Computed values

According to GGA-PBEsol, YRhPdIn (space group F-43m) has a frequency of the lowest Γ-point optical mode (negative values denote imaginary frequencies) of 101.8 cm⁻¹.

At the optB88-vdW level, NbCo2Pt (space group Fm-3m) shows a frequency of the lowest Γ-point optical mode (negative values denote imaginary frequencies) of 128.5 cm⁻¹.

According to MACE-MPA-0 (machine-learned potential), W2RhCuAl8 (space group P312) has a frequency of the lowest Γ-point optical mode (negative values denote imaginary frequencies) of 81.90 cm⁻¹.

At the GGA-PBEsol level, Li2Nb2Se3O (space group P3m1) shows a frequency of the lowest Γ-point optical mode (negative values denote imaginary frequencies) of -64.55 cm⁻¹, an average high-frequency dielectric constant of 12.17 and a polarization-averaged long-wavelength refractive index of 3.489.

According to MACE-MPA-0 (machine-learned potential), RhSn2 (space group I4/mcm) (+3% (110) biaxial strain, out-of-plane dimension fixed) has a frequency of the lowest Γ-point optical mode (negative values denote imaginary frequencies) of 71.85 cm⁻¹.

According to r²SCAN, GaAlAs2 (space group Pmm2) has a frequency of the lowest Γ-point optical mode (negative values denote imaginary frequencies) of 63.43 cm⁻¹, a lattice thermal conductivity at 300 K, averaged over x, y and z of 34.21 W/(m K) and an average κL at 300 K (isotopically pure) of 34.65 W/(m K). In the lab, Al0.5Ga0.5As (alloy, F-43m) shows a thermal conductivity of 11 W/(m K) (alloy).

At the GGA-PBEsol level, Sn2Ge4SiC (space group Fmm2) (+2.4% [001] uniaxial strain) shows a frequency of the lowest Γ-point optical mode (negative values denote imaginary frequencies) of 70.85 cm⁻¹.

According to PET-OMat-S (machine-learned potential), monoclinic wolframite-type CuWO4 (space group P2/c) (+3% (010) biaxial strain, out-of-plane dimension fixed) (remark: not the ground state) has a frequency of the lowest Γ-point optical mode (negative values denote imaginary frequencies) of 69.87 cm⁻¹.

At the rev-vdW-DF2 level, h-BN (under +4.5% shear between [1-100] and [0001]) shows a frequency of the lowest Γ-point optical mode (negative values denote imaginary frequencies) of 90.43 cm⁻¹.

According to r²SCAN, AgBSe2 (space group I-42d) has a frequency of the lowest Γ-point optical mode (negative values denote imaginary frequencies) of 27.15 cm⁻¹, an average high-frequency dielectric constant of 8.070, a polarization-averaged long-wavelength refractive index of 2.841 and a refractive index difference ne − no of -0.133.

At the GGA-PBEsol level, Mg2CuGaSe4 (space group I-42m) (uniaxial ε_[110] = +2.4%, ε⊥ = 0) shows a frequency of the lowest Γ-point optical mode (negative values denote imaginary frequencies) of 63.88 cm⁻¹.

At the r²SCAN level, SrCaPtCu (space group F-43m) shows a frequency of the lowest Γ-point optical mode (negative values denote imaginary frequencies) of 59.62 cm⁻¹.

At the GGA-PBEsol level, RbCdBiBr3Cl3 (space group P1) shows a frequency of the lowest Γ-point optical mode (negative values denote imaginary frequencies) of 25.92 cm⁻¹, an average high-frequency dielectric constant of 3.383 and a polarization-averaged long-wavelength refractive index of 1.839.

At the r²SCAN level, Mg4SSe2Te (space group C2/m) shows a frequency of the lowest Γ-point optical mode (negative values denote imaginary frequencies) of 85.28 cm⁻¹.

At the r²SCAN level, orthorhombic Cd2SnO4 ((100)-plane biaxial strain: -2.4%) shows a frequency of the lowest Γ-point optical mode (negative values denote imaginary frequencies) of 77.31 cm⁻¹.

At the r²SCAN level, dolomite-type CdMgC2O6 (space group R-3) shows a frequency of the lowest Γ-point optical mode (negative values denote imaginary frequencies) of 135.6 cm⁻¹, an average high-frequency dielectric constant of 2.927, a polarization-averaged long-wavelength refractive index of 1.711 and a refractive index difference ne − no of -0.205.